Calculated properties

Formula, Method, Remark, Result
Ir monomer at an A step (square microfacet) on Ag(111), transition-state theory on RPBE with r²SCAN+rVV10's prefactor, "the same calculation in r2SCAN+rVV10 missed its lab check on barriers; the adatom is metastable, as it's lower once it enters or rearranges the surface", terrace hopping rate per path at 25 °C 8.1e+09 s⁻¹; terrace hopping rate per path at 100 °C 2.3e+10 s⁻¹
isolated Mo adatom at the B-type step (triangular microfacet) on Re(0001), transition-state theory on PBEsol with r²SCAN+rVV10's prefactor, the same calculation in r2SCAN+rVV10 missed its lab check on barriers, terrace hopping rate per path at 25 °C 3.7e+06 s⁻¹; terrace hopping rate per path at 100 °C 5.6e+07 s⁻¹; terrace hopping rate per path at 250 °C 1.2e+09 s⁻¹; terrace hopping rate per path at 400 °C 6.6e+09 s⁻¹
single Nb adatom at a close-packed step on vicinal Rh(100), transition-state theory on RPBE with PBEsol's prefactor, the same calculation in r2SCAN+rVV10 missed its lab check on barriers, terrace hopping rate per path at 25 °C 2.7e-06 s⁻¹; terrace hopping rate per path at 100 °C 0.011 s⁻¹; terrace hopping rate per path at 250 °C 140 s⁻¹; terrace hopping rate per path at 400 °C 27000 s⁻¹
single Sn adatom at a close-packed step on vicinal Ta(110), transition-state theory on r²SCAN+rVV10 with PBEsol's prefactor, this method missed its lab check on barriers; the program warned about an electronic state; the slab's magnetism may be an artefact, terrace hopping rate per path at 25 °C 9.9e+07 s⁻¹; terrace hopping rate per path at 100 °C 6.7e+08 s⁻¹; terrace hopping rate per path at 250 °C 6e+09 s⁻¹; terrace hopping rate per path at 400 °C 2e+10 s⁻¹
single Mn adatom at a close-packed step on vicinal Ir(100), transition-state theory on PBEsol with r²SCAN+rVV10's prefactor, the same calculation in r2SCAN+rVV10 missed its lab check on barriers, terrace hopping rate per path at 25 °C 0.050 s⁻¹; terrace hopping rate per path at 100 °C 30 s⁻¹; terrace hopping rate per path at 250 °C 46000 s⁻¹; terrace hopping rate per path at 400 °C 2.6e+06 s⁻¹
Pt monomer at an A step (square microfacet) on Pd(111), transition-state theory on r²SCAN+rVV10 with PBEsol's prefactor, "this method missed its lab check on barriers; the adatom is metastable, as it's lower once it enters or rearranges the surface; the slab's magnetism may be an artefact", terrace hopping rate per path at 25 °C 4.4e+09 s⁻¹; terrace hopping rate per path at 100 °C 1.5e+10 s⁻¹; terrace hopping rate per path at 250 °C 5.8e+10 s⁻¹
a single Al adatom at a close-packed step of V(110), transition-state theory on PBEsol, "the same calculation in r2SCAN+rVV10 missed its lab check on barriers; only a scale, as the barrier is under 3 kT", terrace hopping rate per path at 250 °C 3e+11 s⁻¹; terrace hopping rate per path at 400 °C 4.8e+11 s⁻¹